Tl on Mg's site in forsterite (Mg2SiO4) (space group Pnma) was studied in the study of a defect (r2SCAN, against HSE06's band edges), where its defect's formation energy in mid-gap, under the growth that favours it equals 1.87 eV. A neutral Zr vacancy in ZrTi5C3 (space group C2/m) was studied in r2SCAN meta-GGA, where its change of the net moment by a vacancy equals 0.07 μB. Within r2SCAN+DMFT at 600 K, perovskite YVO₃ (space group Pnma, no. 62) (double counting: following, kelvin: 600) is found to have a magnetic ions' share of the states at the poorer edge of the gap by DMFT, taken as 0 if there is no gap or a wide band sets it of 84 %. CaSn₂O₅ (space group Cmcm, no. 63) was studied in r2SCAN meta-GGA, where its volume equals 14.3 Å³ per atom. Within RPBE, Nb₆Sn₅ (space group Immm, no. 71) (remark: −0.87 eV on another face) is found to have an adsorption energy of H by RPBE of -1.20 eV. Zr₈C₂N (space group C2/m, no. 12) was studied in r2SCAN meta-GGA, where its density equals 6.35 g/cm³, its energy above competing phases equals 103 meV/atom, its cohesive energy equals 6.64 eV/atom and its states at Fermi level equals 0.63 per eV per atom. Within r2SCAN+rVV10, AgSn₂Se₃ (space group Immm, no. 71) is found to have a bulk modulus of 65 GPa. a (105)-oriented SrIr₂Ge₂ surface (space group I4/mmm, no. 139) was studied in r2SCAN meta-GGA, where its surface energy equals 1.17 J/m².